crystal  case  theory  remark  result
hydroxylated monoclinic HfO₂(1̄11) surface (2.3 terminal OH/nm², 2.3 bridging OH/nm²)  surface O atom (bonded to H and Hf, and to Ga of the adsorbate; accepting an H bond from O; 0.1 Å above the adsorbate-free surface's top heavy atom) beside intact adsorbed GaMe3, coverage = 0.76/nm2  r²SCAN ΔSCF on r²SCAN+rVV10 geometries  its lab check passed, but had no case like this  O 1s core-level binding energy (CLBE, from the surface's pre-adsorption vacuum level, aligned to one measured peak) 536.68 eV; O 1s core-level shift with respect to the substrate line 1.48 eV; initial-state term of ΔE_B(O 1s) relative to the substrate line 0.54 eV; core-hole screening contribution to the O 1s BE shift relative to the substrate signal 0.94 eV
α-cristobalite SiO2(101) with 4.9 single silanols per nm²  O atom (in Cl4HMoO; bonded to H and Mo; donating an H bond to O) of the adsorbed product of the step O-H* + MoOCl4 → O-MoCl4(OH)*, coverage 0.61 per nm²  HSE06 ΔSCF on r²SCAN+rVV10 geometries  its lab check passed, but had no case like this; the product may have lower forms  O 1s core-level binding energy (CLBE, from the surface's pre-adsorption vacuum level, aligned to one measured peak) 537.81 eV; O 1s core-level shift with respect to the substrate line -0.14 eV
clean (010)-oriented NiSi surface (Pnma convention, b shorter than a and c)  O atom (bonded to H and C, and to Si of the surface) of intact adsorbed MeOH, coverage = 0.89/nm2  PBEsol ΔSCF on r²SCAN+rVV10 geometries  its lab check passed, but had no case like this; the thin slab distorts; the surface is metastable, as it has a lower form  BE(O 1s) relative to the Fermi edge with single-line experimental calibration 534.08 eV
bare α-Al2O3(0001)  O atom (in C5H7O2; bonded to C, and to Al of the surface; accepting an H bond from O; one of 2 alike) of reacted acetylacetone (enol) (split into C5H7O2 (on Al) and H (on O)), coverage 0.73 per nm²  r²SCAN ΔSCF on r²SCAN+rVV10 geometries  other products may be lower  O 1s core-level binding energy (CLBE, from the surface's pre-adsorption vacuum level, aligned to one measured peak) 537.42 eV; O 1s core-level shift with respect to the substrate line 2.08 eV; initial-state term of ΔE_B(O 1s) relative to the substrate line 1.93 eV; core-hole screening contribution to the O 1s BE shift relative to the substrate signal 0.15 eV
bare amorphous InGaZnO4  surface O atom (bonded to Ga and In, and to In of the adsorbate; 0.2 Å below the adsorbate-free surface's top heavy atom) beside intact adsorbed InCl3, coverage 0.86 per nm²  HSE06 ΔSCF on r²SCAN+rVV10 geometries  its lab check passed, but had no case like this; one small patch, and a learned potential made the glass  O 1s core-level binding energy (CLBE, from the surface's pre-adsorption vacuum level, aligned to one measured peak) 536.25 eV; O 1s core-level shift with respect to the substrate line 0.21 eV
(0001) face of ruthenium with 25% of its hcp hollows filled by oxygen in a 2×2 superstructure  surface O atom (bonded to 3 Ru, and to Si of the adsorbate; 0.4 Å above the adsorbate-free surface's top heavy atom) beside reacted SiMe3Cl (split into C3H9Si (on O) and Cl (on Ru)), coverage = 0.99/nm2  RPBE ΔSCF on r²SCAN+rVV10 geometries  its lab check passed, but had no case like this; other products may be lower  BE(O 1s) relative to the Fermi edge with single-line experimental calibration 530.67 eV
adsorbate-free W(110)  O atom (bonded to H and C, and to W of the surface) of intact adsorbed HCOOH, coverage = 0.88/nm2  PBEsol ΔSCF on r²SCAN+rVV10 geometries  its lab check passed, but had no case like this  BE(O 1s) relative to the Fermi edge with single-line experimental calibration 533.46 eV
adsorbate-free Mo(110)  O atom (bonded to C and Si, and to Mo of the surface; one of 2 alike) of intact adsorbed Si(OEt)4, coverage = 0.89/nm2  PBEsol ΔSCF on r²SCAN+rVV10 geometries  its lab check passed, but had no case like this; partly dissociated, with a bond stretched by over 18%  BE(O 1s) relative to the Fermi edge with single-line experimental calibration 532.08 eV